DFT results

Calculations on an O atom (bonded to 3 Al at 1.83 Å; 2.5 Å from the defect's centre; 5.0 Å into the amorphous Al2O3 from the interface) at an O vacancy with added N (charge -1; 5.3 Å into the amorphous Al2O3 from the interface) in a stack of amorphous Al2O3 on amorphous InGaZn4O7 with DFT-HSE06 (remark: one small model of the interface) yield a ground-state intrinsic atomic orbital (IAO) charge on the oxygen atom of -0.91 e.
With rev-vdW-DF2, we obtain for the band of the symmetric C-H stretch of CH2 bonded to two C (mixed with the symmetric C-H stretch of CH3 bonded to C; one mode per cell) at the reacting site after the step O-H* + O-Si(nPr)Cl2* → (O)2Si(nPr)Cl* + HCl (earlier: Si(nPr)Cl3 binds at O-H and loses Cl as HCl) on amorphous SiO2 with 4.1 OH per nm² (1.5 nm² cell) (remark: such values missed their lab check in r2SCAN+rVV10; one small patch, and a learned potential made the glass; the product may have lower forms) a harmonic normal-mode frequency of 2944 cm^-1.
Calculations on Mg4 cluster adsorbed on clean ZrN(100) (energetically best arrangement flat on the substrate) with r2SCAN+rVV10 yield a shortest intracluster Mg–Mg distance of 3.09 angstrom, a d_min to surface N of 2.20 angstrom, a Hirshfeld-partitioned net spin moment on the supported cluster of 0.4 Bohr magnetons and an adhesion energy relative to the free cluster frozen in its supported geometry (positive = bound) of 6.42 eV.
With optB86b-vdW on r2SCAN geometries, we obtain for a vanadium dopant on a Ni site in Al₃Ni₂ [No. 164] (remark: not checked against measurements) a defect formation energy of dissolved V, chemical potentials fixed by bulk V and bulk Ni of 2.91 eV.
With optB88-vdW//rev-vdW-DF2, we obtain for the reaction Al(N(CH3)2)(Cp)* → Al(Cp)* + N(CH3)2* on Al-terminated D023-ZrAl3(110) (remark: the same calculation in rev-vdW-DF2 missed its lab check) an intrinsic activation energy of the surface step, from the adsorbed reactant of 0.78 eV.
With r2SCAN on HSE06 geometries, we obtain for the F_O-La_Hf associate in monoclinic HfO₂ [No. 14] (charge +1, spin 1/2, on the O site with 3 Hf at a mean 2.08 Å, about C1 symmetry, nucleus: F with 2 Hf at 2.08 to 2.23 Å and 1 La at 2.32 Å, part of the defect, 3.11 Å from the atom with the most spin) a local spin population from Voronoi analysis of 0.000 electrons.
Calculations on a shorted capacitor of polar (Pca21) Hf0.5Zr0.5O2 (001) between Si-ended CoSi2(001) electrodes (8 cation planes thick, ordered alloy, fluorite-type CoSi2 strained to fit the film, abrupt single-domain model, polarization counted from cubic fluorite, with 1/2 O added and 1/2 H added for each outermost cation at its top interface, polarized toward the top interface, at the interface that the polarization points toward) with r2SCAN+rVV10 (remark: not checked against measurements; the electrode is strained by up to 5.1%; an electrode reconstructed) yield a surface density of contacts between the film's H and the electrode's Si of 3.8 per nm², a minimum distance between H in the film and Si in the electrode of 1.68 angstrom, an interatomic distance averaged over H(film)···Si(electrode) contacts of 1.68 angstrom, a surface density of contacts between the film's O and the electrode's Si of 11.4 per nm², a minimum distance between O in the film and Si in the electrode of 1.72 angstrom and an interatomic distance averaged over O(film)···Si(electrode) contacts of 1.75 angstrom.
With r2SCAN+rVV10, we obtain for the reaction Si-H + HBr → Si-Br + H2 of one molecule with one Si-H bond in hydrogenated amorphous silicon, with 10% H (modelled as H12Si108) (at one 1.5 Å bond picked as typical, with the attacked Si bonded to H at 1.50, Si at 2.38, Si at 2.39 and Si at 2.41 Å, and the leaving H to 1 Si) (remark: a learned potential made the glass) a computed HOMO–LUMO gap at Γ of the initial molecule-free cell of 1.17 eV, a computed band gap Eg of the simulation cell (Γ point, pre-reactive complex) of 1.18 eV, a computed transition-state band gap at Γ of 1.21 eV and a computed zone-center band gap of the reacted supercell of 1.13 eV.
With HSE06 at r2SCAN's lattice, we obtain for the B_Ga-Be_Ga associate in GaN (q = 0, point group Cs) an average distance between the defect B atom and 3 neighboring N atoms of 1.634 angstrom and an average distance between the defect Be atom and 3 neighboring N atoms of 1.704 angstrom.
Calculations on a surface O atom (bonded to H and Ga, and to In of the adsorbate; donating an H bond to O; 1.5 Å below the adsorbate-free surface's top heavy atom) beside intact adsorbed In(NMe2)3 on InGaZnO₄ (amorphous, 6.9 surface OH per nm²) (coverage 0.86 × 10¹⁴ cm⁻²) with r2SCAN+rVV10 (remark: one small patch, and a learned potential made the glass; the surface is metastable, as it has a lower form) yield an O-H bond distance of 0.98 angstrom, an O-Ga bond distance of 2.02 angstrom, a bond length between surface O and adsorbate In of 2.09 angstrom and a H···acceptor distance of the hydrogen bond donated to O of 1.96 angstrom.
With rev-vdW-DF2, we obtain for Rh(CH₂CHCH₂)₃(ads) on CH₂CHCH₂-precovered Rh(111) with a CH₂CHCH₂ areal density of 1.9 × 10^14 cm⁻² (1.57 nm² surface supercell) a shortest Rh_ads–Rh_surf distance of 2.98 angstrom and a length of the Rh–H bond in the adsorbed state of 1.84 angstrom.
Calculations on an O atom (bonded to 2 Ga and 1 Zn at 1.83 to 2.10 Å) in amorphous Ga-Zn mixed oxide with a molar Ga-to-Zn ratio of 2:1 (pristine structure from quench run 6) with DFT-r2SCAN (remark: such values missed their lab check; a learned potential made the glass) yield a C_Q(¹⁷O) of 5.01 MHz and an asymmetry parameter η of the electric field gradient tensor of 0.74.